| Formula | Space group | Case | Method | Remark | Result |
|---|---|---|---|---|---|
| amorphous Si3N4 film surface with NH2 and NH site densities of 4.3 and 4.3 nm⁻², respectively | - | reaction Ru(tmm)(CO)3 → Ru(tmm)(CO)2* + CO (Ru(tmm)(CO)3 = tricarbonyl(trimethylenemethane)ruthenium) at a full inhibitor layer of acetylacetone (enol) (bound by Hacac + NH2* → C5H7O2* + NH3; 3.4 per nm²), cell footprint 1.16 nm² | rev-vdW-DF2//r²SCAN+rVV10 | not checked against measurements; from a constrained structure, not a true saddle; its edge-sharing tetrahedra may be unusually reactive; one patch of a glass that a learned potential made; the slab has a lower form | ΔE‡ relative to the separated reactants 6.03 eV; activation barrier from the adsorbed state 6.45 eV; shift of the transition-state energy by the inhibitor, inhibited less uninhibited surface, each at its best site 5.04 eV |
| amorphous In-Ga-Zn oxide (In:Ga:Zn = 2:1:1) | - | O atom (bonded to 2 In and 1 Ga; 1.78 Å from the defect) at interstitial H (charge -1; as a hydroxyl; nearest metals Zn at 2.5 Å, Ga at 2.8 Å, In at 2.8 Å, In at 3.0 Å and In at 3.0 Å) | r²SCAN | not checked against measurements; a learned potential made the glass; it may ionize in a larger cell; metals trap two of the electrons, and in HSE06 such forms are almost never as stable as charge +1; without the cell's charged background, about 0.2 eV higher per unit of positive charge; with the core hole its sign may differ | initial-state O 1s core-level shift (CLS) from the mean O binding energy in the defect-free film 0.01 eV; O 1s binding energy shift in the initial-state approximation, relative to the same atom without the defect 0.23 eV |
| amorphous Ga-Zn oxide (Ga:Zn = 5:1) | - | Zn atom (neighbours O at 1.86, 1.94 and 1.95 Å; nearest metal Ga at 3.13 Å; 2.93 Å from the defect) at interstitial H (charge +1; as a hydroxyl; nearest metals Ga at 2.5 Å, Ga at 2.5 Å, Zn at 2.6 Å, Zn at 2.9 Å and Ga at 3.1 Å) | HSE06 on r²SCAN geometries | such values missed their lab check; a learned potential made the glass | QCC C_Q for Zn-67 44.2 MHz; electric field gradient asymmetry parameter 0.66 |
| Al8Mo3 | No. 12 | - | TASK | not checked against measurements; it has a gap in HSE06, so may be no metal | ballistic-limit conductance per cross-sectional area, current crossing the (111) plane 0.0128 ×10¹⁵ S/m²; ballistic conductance per area, mean over all planes 0.0144 ×10¹⁵ S/m² |
| 3R-MoS2 | - | fluorine interstitial, chemical potentials referenced to the elemental phases | HSE06 | a lower state may be missing; not checked against measurements | defect formation energy with EF halfway between the VBM and CBM -0.22 eV; most stable charge state with the Fermi level at midgap -1 e; formation energy in the +1 charge state with the Fermi level at the valence band maximum -0.26 eV; formation energy in the -1 charge state with the Fermi level at the valence band maximum 0.45 eV |
| reaction ZrF4(PH3)(g) + e⁻ → ZrF3(PH3)⁺(g) + F⁻(g) + e⁻ | - | - | ωB97M-V//ωB97X-D3(BJ) | not checked against measurements | thermodynamic threshold (T = 0 K) 9.59 eV |
| P42/nmc tetragonal ZrO2 containing 3.12% magnesium and 6.25% tantalum on the metal sites | - | σ = 0, single SQS configuration, Zr29Ta2MgO64 | LDA | the same calculation in r2SCAN+rVV10 missed its lab check; functionals disagree widely | average low-frequency dielectric constant at constant strain 48.2; lowest principal low-frequency permittivity at constant strain, electronic plus ionic 21.5; middle eigenvalue of the static dielectric tensor at fixed strain 55.8; largest principal static dielectric constant at fixed strain 67.4 |
| clean Al(111) | - | N atom (bonded to 2 C and Si, and to Al of the surface) of intact adsorbed SiMe3(NMe2), at a coverage of 0.91/nm² | PBEsol ΔSCF on r²SCAN+rVV10 geometries | its lab check passed, but had no case like this; the hole is probably overscreened in this small cell | BE(N 1s) relative to the Fermi edge with single-line experimental calibration 400.19 eV |
| 3C-SiC | No. 216 | oxygen-for-carbon substitution neighboring a silicon vacancy, 3C polytype, charge -1, spin 1/2, about Cs symmetry, nucleus: C with 3 Si at 1.78 to 1.80 Å, 3.31 Å from the atom with the most spin, mean of 2 alike | HSE06 | - | isotropic ¹³C hyperfine coupling constant 26.4 MHz; b(¹³C) (where A∥ = a + 2b) 6.31 MHz; spin-up minus spin-down electron count in the atom's Voronoi cell 0.067 electrons; net s-electron spin within the atom's projector augmented-wave sphere 0.005 electrons; atomic p spin population ρp (PAW sphere) 0.035 electrons |
| clean W(110) | - | Al atom (in C2H6Al; bonded to 2 C, and to 4 W of the surface) of the adsorbed product of the step AlMe3 → AlMe2* + Me*, at a coverage of 0.88/nm² | r²SCAN+rVV10 | the product may have lower forms | distance from Al to its nearest bonded C neighbour 1.96 angstrom; longest Al–C bond length 2.12 angstrom; shortest adsorbate–surface Al–W distance 2.70 angstrom; Al-W bond length to surface (max) 3.19 angstrom; height above the topmost non-hydrogen atom of the adsorbate-free surface 2.1 angstrom |
| amorphous HfO2 with 6.7 OH/nm² | - | reaction C4H10O3P* + H2O → BuPO3H2 + OH* at a full inhibitor layer of butylphosphonic acid (bound by BuPO3H2 + OH* → PC4H10O3* + H2O; 3.3 per nm²), cell footprint 1.19 nm² | r²SCAN+rVV10 | this method missed its lab check on layers' densities and losses; one patch of a glass that a learned potential made | ΔE, separated reactants → adsorbed products -0.13 eV; overall reaction energy, separated reactants to separated products 2.16 eV; E_des of the gaseous product 2.29 eV |
| H loss from cyclo[CH2CH2CH2CH2CH2CH2]* to the surface, giving cyclo[CH2CH2CH2CH2CH2CH]* + H*, on Rh(111) | - | - | optB88-vdW//rev-vdW-DF2 | the same calculation in rev-vdW-DF2 missed its lab check | ETS − EIS, with the adsorbed reactant as initial state 0.74 eV; transition-state energy relative to the gas-phase reactant -0.09 eV |
| SiO2 on Si(110) | - | mean line of the regular Si atoms inside the amorphous SiO2 in a stack | r²SCAN ΔSCF on HSE06 geometries | one small model of the interface; the frozen core made Si's shifts 12% too large in test molecules; includes this model's interface dipole | Si 2p BE shift (reference: mean Si⁰ peak position inside the Si layer) 4.02 eV |
| clean Cu(111) | - | tetrakis(dimethylamido)hafnium adsorbed on a full inhibitor layer of diethyl sulfide (bound by Et2S → C4H9S* + ½ H2; 2.7 per nm²), less one molecule per cell,, cell footprint 1.48 nm² | r²SCAN+rVV10 | not checked against measurements | adsorption energy for molecular (undissociated) adsorption, negative if favorable -1.04 eV |
| amorphous InGaZnO_x (In/Ga/Zn molar ratio 2/1/2) | - | O atom (bonded to 1 In and 3 Zn; 3.06 Å from the defect) at an O vacancy (charge +2; the missing O was bonded to 2 In and 2 Zn; nearest metals Zn at 1.8 Å, In at 2.3 Å, Zn at 2.9 Å, In at 2.9 Å and Zn at 3.2 Å) | HSE06 on r²SCAN geometries | such values missed their lab check; a learned potential made the glass | ¹⁷O quadrupole coupling C_Q (eQV_zz/h) -2.96 MHz |
| gas-phase dissociation TiCl3(NHtBu)⁻ → TiCl2(NHtBu) + Cl⁻ | - | - | ωB97M-V//ωB97X-D3(BJ) | not checked against measurements | energy change on dissociation at 0 K 2.73 eV |
| clean (100) surface of TiN | - | reaction Ru(EtCp)2 → C14H17Ru* + H* (by C-H scission, on the surface's metal atoms; Ru(EtCp)2 = bis(ethylcyclopentadienyl)ruthenium) at a full inhibitor layer of pivalic acid (bound by tBuCOOH → C5H9O2* + ½ H2; 3.9 per nm²), cell footprint 1.78 nm² | optB88-vdW//r²SCAN+rVV10 | not checked against measurements; from a constrained structure, not a true saddle; the reference layer relaxed to a lower form | ΔE‡ relative to the separated reactants 2.46 eV; shift of the transition-state energy by the inhibitor, inhibited less uninhibited surface, each at its best site 2.25 eV |
| NiAl | No. 221 | free-standing (110) slab, 1.21 nm thick,, 6 atomic planes, ordered array of 8.6 Cl adatoms per nm² on the upper surface, at 300 K, current flow in the [001] direction, resolved by projecting onto atom-centered spheres | r²SCAN | the adsorbed atoms are so close that they probably repel and overlap | relative contribution of atomic layer 6 from the top (aluminum and nickel) to the ballistic conductance 20.5 % |
| amorphous Al2O3 with 7.2 OH groups/nm² | - | Cl atom (bonded to Si; Cl-Si 2.06 Å; one of 2 alike) of intact adsorbed SiCl4, at a coverage of 0.90/nm² | PBEsol ΔSCF on r²SCAN+rVV10 geometries | not checked against measurements; one small patch, and a learned potential made the glass; the surface is metastable, as it has a lower form; a bond of the surface opens | Cl 2p3/2 binding energy minus that of Cl bonded to Si in gaseous SiCl4 -2.14 eV |
| *CH2CH → *CH2 + *CH on the Si-terminated (112) facet of tetragonal-phase MoSi2 | - | - | r²SCAN+rVV10//rev-vdW-DF2 | not checked against measurements; the surface itself rearranges | reaction energy at infinite separation of the adsorbed species -0.48 eV |
| amorphous SiO2 with 4.1 OH/nm² | - | reaction O-H* + Hf(OtBu)4 → O-Hf(OtBu)3* + tBuOH (Hf(OtBu)4 = tetrakis(tert-butoxo)hafnium) at a full inhibitor layer of trimethoxy(propyl)silane (bound by Si(nPr)(OMe)3 + H* → SiC5H13O2* + CH4O; 2.8 per nm²), less one molecule per cell,, 1.45 nm² slab cell, gas phase at 10 Pa | transition-state theory on r²SCAN+rVV10 | not checked against measurements; one patch of a glass that a learned potential made; the slab has a lower form; with estimated vibrations | decadic logarithm of the reverse reaction rate constant, k in s⁻¹, at 250 °C 10.9; log10 γ (γ = reaction probability per collision) at 250 °C -18.2 |
| unpassivated silicon (100) in the p(2×2) tilted-dimer structure | - | S atom (in C2H5S; bonded to C, and to Si of the surface) of reacted EtSH (split into C2H5S (on Si) and H (on Si)), at a coverage of 0.85/nm² | r²SCAN ΔSCF on r²SCAN+rVV10 geometries | not checked against measurements; other products may be lower | S 2p3/2 core-electron binding energy shift (ΔCEBE) relative to S bonded to H and C in the free ethanethiol molecule -1.98 eV; initial-state part of the S 2p3/2 shift (relative to S bonded to H and C in gaseous EtSH) 0.62 eV; final-state (screening) part of the S 2p3/2 shift (relative to S bonded to H and C in gaseous EtSH) -2.60 eV |
| rocksalt TiC | No. 225 | vacancy-mediated oxygen diffusion on the carbon sublattice, path: the lowest for long-range travel | r²SCAN | a rival form or path lies close; not checked against measurements | lowest principal value of the elastic dipole difference, saddle point minus orientation-averaged ground state (positive = expansive) -4.6 eV; ΔP2 (ΔP1 ≤ ΔP2 ≤ ΔP3), principal values of the saddle-point elastic dipole minus the orientation-averaged ground-state dipole, positive = expansive 5.4 eV; highest principal value of the activation elastic dipole tensor (saddle point minus orientation-averaged ground state, positive for expansion) 24.4 eV |
| NiAs-type CuSn | P63/mmc | - | TASK | not checked against measurements | ρ₀λ product along a (constant mean free path approximation) 8.79 ×10⁻¹⁶ Ω m²; ρλ along the c axis at constant λ 10.2 ×10⁻¹⁶ Ω m²; directionally averaged resistivity–mean free path product, constant-λ approximation 9.22 ×10⁻¹⁶ Ω m² |
| the Lu vacancy on Al/Lu-terminated L12 Al3Lu(100) | - | ideal cut, lowest-energy termination | r²SCAN | not checked against measurements; uses lower magnetic states in which it wasn't relaxed | effective formation energy at 300 °C relative to the stoichiometric bulk crystal 0.58 eV |
| polar orthorhombic (Pca21) Hf0.5Zr0.5O2 with Ga on 12.5% of the cation sites and Ta on 12.5% of the cation sites | - | stress-free, one quasi-random Hf12Zr12Ga4Ta4O64 cell, single domain, axis 1 the long one and 3 along the polarization as counted from fluorite | HSE06 | not checked against measurements; the polar phase is strongly distorted; uncertain, as one strain is very soft; functionals disagree widely | 33 component of the piezoelectric strain tensor d -6.8 pm/V |
| the reaction CHCHCHC* → CHCHCC* + H* on Si-terminated CoSi2(111) | - | - | rev-vdW-DF2 | not checked against measurements | reaction energy at infinite separation of the adsorbed species 0.57 eV |
| CoSi | No. 198 | free-standing (100) slab, 1.1 nm thick,, from projections on atom-centered spheres, film 20 atomic layers thick, both surfaces ending in Co/Si and cut 0.87 Å above the next Co/Si layer, ordered adsorption of 5.2 F atoms per nm² on the upper one, current flow at 300 K along the in-plane <100> direction that conducts better | r²SCAN | magnetic here, unlike the bulk, perhaps spuriously; functionals differ widely on its moments | fraction of the ballistic conductance carried by layer 12 from the top (Co) 8.2 %; fraction of the ballistic conductance carried by layer 13 from the top (Co) 8.8 %; fraction of the ballistic conductance carried by layer 14 from the top (Si) 0.8 %; fraction of the ballistic conductance carried by layer 15 from the top (Si) 0.5 %; fraction of the ballistic conductance carried by layer 16 from the top (Co) 8.0 %; fraction of the ballistic conductance carried by layer 17 from the top (Co) 14.7 % |
| monoclinic (P21/c) ZrO2 with La on 12.5% of the cation sites, Ge on 6.25% of the cation sites and compensating vacancies on 3.12% of the O sites | - | stress-free, one quasi-random Zr26La4Ge2O62 cell | r²SCAN+rVV10 | - | effective coordination number of O 3.1; mean bond length of oxygen atoms 2.125 angstrom |
| the reaction N(CH3)2* → CH3NCH2* + H* on Al/Ir-terminated IrAl(110) | - | - | harmonic transition-state theory on r²SCAN+rVV10//rev-vdW-DF2 | the same calculation in rev-vdW-DF2 missed its lab check on barriers | log₁₀ of the forward rate constant kf (s⁻¹) at 200 °C 10.6; log₁₀ of the forward rate constant kf (s⁻¹) at 300 °C 11.0; log₁₀ of the forward rate constant kf (s⁻¹) at 400 °C 11.3; common logarithm of the rate constant of the back reaction in s⁻¹ per site, at 300 °C and unit coverages 4.5 |
| gaseous BCl(AsH3) | - | name: (arsine)chloroboron | ωB97X-D3(BJ) | the neutral has a lower form | zero point energy (ZPE) 0.698 eV; lowest harmonic vibrational wavenumber 43 cm-1; highest harmonic vibrational frequency 2292 cm-1 |
| hydrogenated amorphous carbon (a-C:H) with 36% H (modelled as C96H54) | - | one H2O molecule, at one cell's bottleneck, in a ring of 28 C atoms, centred 1.41 Å from the nearest atom of the undisturbed glass, closest contact H to C 1.91 Å | r²SCAN+rVV10 | the glass is a bond-switching model; for the intact gas, which may also react with the glass | jump length across the barrier 8.4 angstrom; greatest start-to-end displacement of an atom of the glass matrix in the activated hop 0.1 angstrom; Em of that single hop from its higher-energy site (coarser settings) 1.21 eV; single-hop migration barrier from the deeper site (coarser settings) 1.42 eV |